DFT results

compound, symmetry, case, method, density of states within about 0.2 eV of the Fermi energy [states/eV per atom]
tetragonal NiAg8(110) slab, I4/mmm, 12.0 Å thick film, DFT (PBEsol), 0.322
tetragonal Nb5Ga3(101) slab, I4/mcm, 9.0 Å thick film, BEEF-vdW, 0.922
hexagonal Nb4ZnSnC2, P-6m2, -, N12, 0.513
Ta2WCu, -, "(110)-oriented film, thickness ≈ 9 Å, Rh substituted for the outermost Cu", HISS, 0.661